DFT results

We ran r2SCAN meta-GGA on CuPdF4 (P2_1/c) (remark: the magnetic order is undecided) and found that its magnetic moment is 0.17 μ_B/atom.

We ran rev-vdW-DF2 on Cs2AuZn (R3m) and found that its magnetic moment is 0.00 μ_B/atom.

When Rb2Li2SiO4 (P-1) is calculated with r2SCAN meta-GGA, the magnetic moment is 0.00 μ_B/atom.

We ran HSE06 hybrid DFT on pyrochlore Tl2Mn2O7 and found that its magnetic moment is 0.55 μ_B/atom. In experiments on it, the saturation moment per atom is 0.498 μB (pyrochlore).

When triclinic FeVO4 (P-1) is calculated with r2SCAN+U, the magnetic moment is 0.00 μ_B/atom.

When CsNa2PS4 (I-42m) is calculated with r2SCAN meta-GGA, the magnetic moment is 0.00 μ_B/atom.

We ran r2SCAN+rVV10 on LaNiGe2 (Cmcm) and found that its magnetic moment is 0.00 μ_B/atom.

We ran r2SCAN meta-GGA on Sr3B2S6 (R-3c) and found that its magnetic moment is 0.00 μ_B/atom.

We ran r2SCAN meta-GGA on Li3PaSe4 (P2/c) and found that its magnetic moment is 0.00 μ_B/atom.

We ran DFT-LDA on NaLaPb2 (P4/mmm) and found that its magnetic moment is 0.00 μ_B/atom.

We ran r2SCAN meta-GGA on In4SiO8 (C2/m) and found that its magnetic moment is 0.00 μ_B/atom.

When Ge2VO6 (C2/c) is calculated with HSE06 hybrid DFT (remark: the magnetic order is undecided), the magnetic moment is 0.11 μ_B/atom.

When MgZnTeSe (P3m1) is calculated with HSE06 hybrid DFT, the magnetic moment is 0.00 μ_B/atom.

When Sc32AuSb31 (Im-3m) is calculated with r2SCAN meta-GGA (remark: the magnetic order is undecided), the magnetic moment is 0.11 μ_B/atom.

When Zr2Ir (Fd-3m) is calculated with r2SCAN meta-GGA, the magnetic moment is 0.00 μ_B/atom.

We ran r2SCAN+rVV10 on α-trimagnesium diarsenide and found that its magnetic moment is 0.00 μ_B/atom.

We ran r2SCAN meta-GGA on Cs2UO4 (caesium uranate) (I4/mmm) and found that its magnetic moment is 0.00 μ_B/atom.

We ran r2SCAN+rVV10 on Cu2HgSiSeS3 (Pmn2_1) and found that its magnetic moment is 0.00 μ_B/atom.

We ran r2SCAN meta-GGA on KTbGeS4 (P2_1) (remark: 4f moments left out) and found that its magnetic moment is 0.00 μ_B/atom.

We ran r2SCAN meta-GGA on Th2Co17 (R-3m) and found that its magnetic moment is 1.40 μ_B/atom. Measurements on Th2Co17 (R-3m) find a saturation moment per atom of 1.27 μB (Th2Zn17 type, 0 K).

We ran r2SCAN meta-GGA on Na5GeAs3 (P2_1/c) and found that its magnetic moment is 0.00 μ_B/atom.

When chalcopyrite-type zinc germanium diphosphide is calculated with HSE06 hybrid DFT, the magnetic moment is 0.00 μ_B/atom.

When NdFe4P12 (Im-3) is calculated with r2SCAN+rVV10 (remark: 4f moments left out), the magnetic moment is 0.00 μ_B/atom. When it is measured, the saturation moment per atom is 0.101 μB (filled skutterudite, single crystal, 1.4 K, at 5 T, magnetization).

We ran r2SCAN+U on Li2NiMn(PO4)2 (P2_1/m) and found that its magnetic moment is 0.00 μ_B/atom.